{"compound": "PtHfSe4", "space_group": "P-3m1", "system": "Sb(Se) center (next to 3 Pt), 6.25% Sb", "method": "LDA", "density of electronic states g(E) within roughly 0.4 eV on either side of the Fermi level [states/eV per atom]": 0.299}
{"compound": "silver(I) sulfide", "space_group": "Cmcm", "system": "(010) face, 14.8 Å film", "lab value": "bulk Ag2S (P21/c): band gap = 1.06 eV", "method": "PBE", "calculated VBM–CBM gap [eV]": 1.21}
{"compound": "SnGeSSe3", "space_group": "Pm", "system": "two-dimensional crystal, 2 layers", "method": "rev-vdW-DF2", "remark": "doubtful", "electron affinity [eV]": 5.76}
{"compound": "LaTaN2F2", "space_group": "Cmc21", "method": "PBE", "direction-averaged hole mass mh (harmonic mean) [m₀]": 1.672}
{"compound": "NbTaK2O6", "space_group": "Pmm2", "method": "PBE", "lattice constant a [Å]": 4.012, "lattice constant b [Å]": 8.026, "lattice parameter c [Å]": 4.106}
{"compound": "ZrSe3", "system": "Cl substituting for Se (4-fold site) in a sheet, 1 in 24", "method": "r²SCAN+rVV10", "remark": "doubtful", "work function Φ [eV]": 5.26}
{"compound": "Bi2ScSbSe2Te4", "space_group": "Pm", "system": "sheet, 2 layers", "method": "PBE+D3(BJ)", "remark": "doubtful", "electron affinity [eV]": 4.47}
{"compound": "SnZrSe4", "space_group": "P2/m", "system": "Bi(Sn) center, 1 in 4", "method": "LDA", "remark": "doubtful", "density of electronic states g(E) within roughly 0.4 eV on either side of the Fermi level [states/eV per atom]": 0.284}